Simulation summary

Task: estimate the PET-OMAD-S (machine-learned potential) result for In$_2$Ga$_2$AlSb$_5$ (I$\bar{4}$m2).
Answer: K$_0$ 44 GPa

Q: What does r²SCAN give for Mg$_2$In$_2$IBr$_3$Cl$_2$ (Fmmm)?
A: The atomic volume is 29.2 Å³ per atom.

Q: What does PET-MAD-S 1.6 (machine-learned potential) give for NbRh2Al3 (P4/mmm)?
A: The atomic volume is 14.4 Å³ per atom.

Q: What does r²SCAN give for Ga$_2$AlIn$_5$N$_8$ (P1)?
A: The E$_{form}$ is -0.40 eV per atom.

Task: estimate the OFR2 result for Ta$_2$ZrWC$_3$ (R3m).
Answer: electronic density of states near the Fermi level (within about 0.2 eV) 0.414 states/eV per atom

Task: estimate the WC result for BaY (P6$_3$/mmc).
Answer: atomic volume 39.5 Å³ per atom

Task: estimate the r²SCAN result for SrGaH5 (P21) (remark: without LO-TO splitting).
Answer: ω$_{max}$(Γ) 1988 cm⁻¹

Task: estimate the HSE12 result for Ca$_2$La$_2$CuAgP$_4$ (Cm).
Answer: theoretical direct band gap 1.085 eV and hole effective mass (harmonic mean over directions) 0.356 m_e

Task: estimate the r2SCAN+D3(BJ) result for Ag$_3$AsSe$_4$ (P$\bar{4}$3m) (-2.4% (111) biaxial strain, out-of-plane dimension fixed) (remark: doubtful).
Answer: electronic density of states near the Fermi level (within about 0.2 eV) 0.349 states/eV per atom

Q: What does PBEsol give for Ag$_8$CuNi (Cmmm) (-3% equibiaxial strain in (001))?
A: The atomic volume is 15.1 Å³ per atom.

Task: estimate the PBEsol result for RbO2Cl (Cmcm).
Answer: mean high-frequency relative permittivity 2.600 and direction-averaged n(0) 1.612

Task: estimate the PBEsol result for KNbTe$_2$ (P6$_3$/mmc) (remark: doubtful).
Answer: mean high-frequency relative permittivity 13.04, direction-averaged lattice contribution to the thermal conductivity at 300 K 5.299 W/mK, lattice contribution to the thermal conductivity normal to the c axis at 300 K 6.389 W/mK, lattice thermal conductivity κ$_L$ along c at 300 K 3.119 W/mK, average lattice thermal conductivity of the isotopically pure crystal at 300 K 5.432 W/mK and direction-averaged n(0) 3.612

Task: estimate the HSE06 result for MgZrTeO$_6$ (P312) (+2% equibiaxial strain in (11$\bar{2}$0)).
Answer: theoretical band gap 4.28 eV

Q: What does PET-OMAD-S (machine-learned potential) give for TaHfSi$_2$P$_2$ (P4mm)?
A: The K$_0$ is 155 GPa.

Q: What does PBEsol give for Y$_6$TeS$_{12}$ (R$\bar{3}$)?
A: The C44 is 28.91 GPa, the Poisson's ratio (Voigt–Reuss–Hill average) is 0.338, the polycrystalline longitudinal elastic wave velocity v$_l$ is 5.012 km/s, the transverse elastic wave velocity in the polycrystal is 2.477 km/s and the θ$_D$^el is 290.6 K.

Task: estimate the PBEsol+D3 result for ZnBeSe$_2$ (I$\bar{4}$2d) (+3% [110]/[001] shear strain).
Answer: strain energy E$_s$ 2.811 meV atom⁻¹ and shear stress τ 1.584 GPa